Computed values

Crystal & Space group & Case & Method & Theoretical VBM–CBM gap [eV] \\
\hline
PtNb2S4Se2 & C2/m & -2.4% biaxial strain in the (010) plane & r²SCAN+D3(BJ) & 0.00 \\